We ran rev-vdW-DF2 on a two-dimensional crystal of monoclinic ordered In0.5Ga0.5Se (C2/m) (1 layer thick) and found that its ionization potential is 5.99 eV.

We ran DFT-LDA on orthorhombic AuYMg2 (010) (Cmcm) (slab thickness = 15.2 Å) and found that its work function is 3.14 eV.

When tetragonal NbTi2 (001) (I4/mmm) (slab thickness = 4.4 Å) is calculated with HSE, the calculated band gap is 0.00 eV. Experimentally, bulk NbTi2 (phase not stated) has a band gap of 0 eV (a metal, no gap).

When rhombohedral Hf2PSe2 (R-3m) is calculated with HSE06+D3(BJ) (remark: doubtful: it includes the strain energy of another functional's geometry), the formation energy is -1.51 eV per atom.

When orthorhombic La3PAs2 (100) (Immm) (slab thickness = 8.6 Å) is calculated with WC (remark: doubtful: it includes the strain energy of another functional's geometry), the surface energy is 1.23 J/m².

We ran HSE on honeycomb layered Na3SbCo2O6 (remark: doubtful: it includes the strain energy of another functional's geometry) and found that its formation energy is -1.63 eV per atom.

We ran GGA-PBEsol on oxygen substituting for carbon (O_{C}) (next to 3 Hf and 3 Zr) in rhombohedral ordered Hf1.5Zr0.5CN (R3m) (sublattice concentration 1/8) and found that its density of states within about 0.4 eV of the Fermi level is 0.255 states/eV per atom.

When a two-dimensional crystal of monoclinic ordered ScSbSe1.5Te1.5 (Cm) (layer count 2) is calculated with r²SCAN+D3(BJ) (remark: doubtful: the gap is so narrow that the bands may be crossed or inverted), the calculated band gap is 0.14 eV.

We ran EV93 on tetragonal Li2O (001) (P42/mnm) (slab thickness = 10.7 Å) and found that its electron affinity is 1.56 eV.

We ran HSE on the (110) surface of ScRuIn (I4mm) (9.5 Å film) and found that its calculated band gap is 0.00 eV.

When zinc substituting for aluminum (Zn_{Al}) (8-fold site) in tetragonal Al3Ga4Ba (P4/mmm) (sublattice concentration 1/12) is calculated with r²SCAN+SOC, the density of states within about 0.4 eV of the Fermi level is 0.264 states/eV per atom.

We ran GGA-PBEsol on a neutral Ga vacancy in CaYIr2Ga (C2) (35-atom cell, from the pure elements) and found that its formation energy is 2.94 eV.

We ran GGA-PBEsol on a neutral tin vacancy (V_{Sn}) in orthorhombic ordered Ba0.5Ca0.5SnO3 (Pmn21) (periodic cell with 40 atoms) and found that its net spin moment of the cell is 4 μB and its largest spin moment on one atom is 0.499 μB.

When tetragonal Ni4Sc5Mg (P4/mmm) is calculated with HSE (remark: doubtful: it includes the strain energy of another functional's geometry), the formation energy is -0.42 eV per atom.

We ran r²SCAN+SOC on Si substituting for Ga in Zr3Ru4Ga (R-3m) (1 in 4) and found that its substitution energy is -0.32 eV.

When a neutral aluminum vacancy (V_{Al}) (site 1 of 5) in monoclinic ordered In0.5Al2.5N2P (Cm) (periodic cell with 36 atoms) is calculated with GGA-PBEsol, the largest shift of a host atom is 0.665 Å.